formula	symmetry	method	result
tetragonal YAu2InGa	#129	r²SCAN	EFG tensor eigenvalue Vzz for Ga -1.29 ×10²¹ V/m²; Ga quadrupolar asymmetry parameter ηQ 0.00; Ga NQCC (absolute value) 5.32 MHz; highest Ga NQR frequency 2.66 MHz
MnNi4	I4/m	r²SCAN	EFG tensor eigenvalue Vzz for Mn 0.37 ×10²¹ V/m²; Mn quadrupolar asymmetry parameter ηQ 0.00; Mn NQCC (absolute value) 2.93 MHz; highest Mn NQR frequency 0.880 MHz; EFG tensor eigenvalue Vzz for Ni -2.41 ×10²¹ V/m²; Ni quadrupolar asymmetry parameter ηQ 0.17
cubic Sc3ZrP3	#198	r²SCAN	EFG tensor eigenvalue Vzz for Zr -0.34 ×10²¹ V/m²; Zr quadrupolar asymmetry parameter ηQ 0.00; Zr NQCC (absolute value) 1.44 MHz; highest Zr NQR frequency 0.433 MHz; EFG tensor eigenvalue Vzz for P 3.29 ×10²¹ V/m²; P quadrupolar asymmetry parameter ηQ 0.05
monoclinic Ba2ZnGe	#11	r²SCAN	EFG tensor eigenvalue Vzz for Zn 11.6 ×10²¹ V/m²; Zn quadrupolar asymmetry parameter ηQ 0.12; Zn NQCC (absolute value) 34.1 MHz; highest Zn NQR frequency 10.2 MHz; EFG tensor eigenvalue Vzz for Ge -4.04 ×10²¹ V/m²; Ge quadrupolar asymmetry parameter ηQ 0.03
trigonal Mg6IrAg2	#164	r²SCAN	EFG tensor eigenvalue Vzz for Ag -1.54 ×10²¹ V/m²; Ag quadrupolar asymmetry parameter ηQ 0.00
NdCuGe2	Cmcm	r²SCAN	EFG tensor eigenvalue Vzz for Cu 0.40 ×10²¹ V/m²; Cu quadrupolar asymmetry parameter ηQ 0.64; Cu NQCC (absolute value) 2.13 MHz; highest Cu NQR frequency 1.13 MHz
tetragonal Ti2Pt2In	#136	r²SCAN	EFG tensor eigenvalue Vzz for In 9.81 ×10²¹ V/m²; In quadrupolar asymmetry parameter ηQ 0.00; In NQCC (absolute value) 183 MHz; highest In NQR frequency 30.5 MHz
orthorhombic CaPtInSn	#38	r²SCAN	EFG tensor eigenvalue Vzz for In 9.88 ×10²¹ V/m²; In quadrupolar asymmetry parameter ηQ 0.34; In NQCC (absolute value) 184 MHz; highest In NQR frequency 30.4 MHz; EFG tensor eigenvalue Vzz for Sn 8.71 ×10²¹ V/m²; Sn quadrupolar asymmetry parameter ηQ 0.62
tetragonal SrAu2	#141	r²SCAN	EFG tensor eigenvalue Vzz for Sr 3.09 ×10²¹ V/m²; Sr quadrupolar asymmetry parameter ηQ 0.00; Sr NQCC (absolute value) 22.8 MHz; highest Sr NQR frequency 3.80 MHz
Ca2HfNbN4	P2/m	r²SCAN	EFG tensor eigenvalue Vzz for Hf 4.17 ×10²¹ V/m²; Hf quadrupolar asymmetry parameter ηQ 0.70; Hf NQCC (absolute value) 340 MHz; highest Hf NQR frequency 69.0 MHz; EFG tensor eigenvalue Vzz for Nb 2.11 ×10²¹ V/m²; Nb quadrupolar asymmetry parameter ηQ 0.85
orthorhombic NaLaGa4S8	#70	r²SCAN	EFG tensor eigenvalue Vzz for Na 0.27 ×10²¹ V/m²; Na quadrupolar asymmetry parameter ηQ 0.56; Na NQCC (absolute value) 0.688 MHz; highest Na NQR frequency 0.362 MHz
Ag4InSb	F-43m	r²SCAN	EFG tensor eigenvalue Vzz for Ag -10.4 ×10²¹ V/m²; Ag quadrupolar asymmetry parameter ηQ 0.00; EFG tensor eigenvalue Vzz for In 0.00 ×10²¹ V/m²; EFG tensor eigenvalue Vzz for Sb 0.00 ×10²¹ V/m²
columbite FeNb2O6	-	r²SCAN+U	EFG tensor eigenvalue Vzz for Fe 20.4 ×10²¹ V/m²; Fe quadrupolar asymmetry parameter ηQ 0.33; EFG tensor eigenvalue Vzz for Nb 7.12 ×10²¹ V/m²; Nb quadrupolar asymmetry parameter ηQ 0.18; Nb NQCC (absolute value) 55.1 MHz; highest Nb NQR frequency 9.15 MHz
orthorhombic Rb2USe3S	#71	r²SCAN+rVV10	EFG tensor eigenvalue Vzz for Rb -0.22 ×10²¹ V/m²; Rb quadrupolar asymmetry parameter ηQ 0.01; Rb NQCC (absolute value) 0.714 MHz; highest Rb NQR frequency 0.357 MHz; EFG tensor eigenvalue Vzz for S 2.17 ×10²¹ V/m²; S quadrupolar asymmetry parameter ηQ 0.45
CaEu2MoO6	P21/c	r²SCAN	EFG tensor eigenvalue Vzz for Ca -0.84 ×10²¹ V/m²; Ca quadrupolar asymmetry parameter ηQ 0.84; Ca NQCC (absolute value) 0.827 MHz; highest Ca NQR frequency 0.164 MHz; EFG tensor eigenvalue Vzz for Mo -3.63 ×10²¹ V/m²; Mo quadrupolar asymmetry parameter ηQ 0.46
monoclinic SrNi3Zn9	#12	r²SCAN	EFG tensor eigenvalue Vzz for Sr 5.92 ×10²¹ V/m²; Sr quadrupolar asymmetry parameter ηQ 0.26; Sr NQCC (absolute value) 43.7 MHz; highest Sr NQR frequency 7.23 MHz
tetragonal MgTi4Ir5	#123	r²SCAN	EFG tensor eigenvalue Vzz for Mg -0.10 ×10²¹ V/m²; Mg quadrupolar asymmetry parameter ηQ 0.00; Mg NQCC (absolute value) 0.474 MHz; highest Mg NQR frequency 0.142 MHz
trigonal NiPtF6	#163	r²SCAN+U	EFG tensor eigenvalue Vzz for Ni -0.144 ×10²¹ V/m²; Ni quadrupolar asymmetry parameter ηQ 0.00; Ni NQCC (absolute value) 0.565 MHz; highest Ni NQR frequency 0.283 MHz; EFG tensor eigenvalue Vzz for F 22.5 ×10²¹ V/m²; F quadrupolar asymmetry parameter ηQ 0.25
Rb4I3Br	Cmmm	r²SCAN+rVV10	EFG tensor eigenvalue Vzz for Br 0.73 ×10²¹ V/m²; Br quadrupolar asymmetry parameter ηQ 0.88; Br NQCC (absolute value) 5.47 MHz; highest Br NQR frequency 3.07 MHz
rhombohedral PaNI	#166	r²SCAN+rVV10	EFG tensor eigenvalue Vzz for N -0.40 ×10²¹ V/m²; N quadrupolar asymmetry parameter ηQ 0.00; N NQCC (absolute value) 0.200 MHz; highest N NQR frequency 0.150 MHz; EFG tensor eigenvalue Vzz for I 8.53 ×10²¹ V/m²; I quadrupolar asymmetry parameter ηQ 0.00
Nb5Ru6Sb	Immm	r²SCAN	EFG tensor eigenvalue Vzz for Sb -4.75 ×10²¹ V/m²; Sb quadrupolar asymmetry parameter ηQ 0.04; Sb NQCC (absolute value) 62.4 MHz; highest Sb NQR frequency 18.7 MHz
orthorhombic Sr2Zn2In3	#63	r²SCAN	EFG tensor eigenvalue Vzz for Zn -3.06 ×10²¹ V/m²; Zn quadrupolar asymmetry parameter ηQ 0.67; Zn NQCC (absolute value) 9.04 MHz; highest Zn NQR frequency 2.53 MHz
Zr3TaC2N2	R-3m	r²SCAN	EFG tensor eigenvalue Vzz for N -0.14 ×10²¹ V/m²; N quadrupolar asymmetry parameter ηQ 0.00; N NQCC (absolute value) 0.071 MHz; highest N NQR frequency 0.053 MHz
tetragonal Mg2AgGa	#123	r²SCAN	EFG tensor eigenvalue Vzz for Ga -1.15 ×10²¹ V/m²; Ga quadrupolar asymmetry parameter ηQ 0.00; Ga NQCC (absolute value) 4.75 MHz; highest Ga NQR frequency 2.37 MHz